First-principles data

cubic NaSrZnBi in No. 216 by rev-vdW-DF2 (remark: doubtful: the gap is so narrow that the bands may be inverted) -> electron effective mass 0.20 electron masses
tetragonal ordered K0.5Rb0.5GaTe2 in No. 97 by HSE06 -> electron effective mass 0.31 electron masses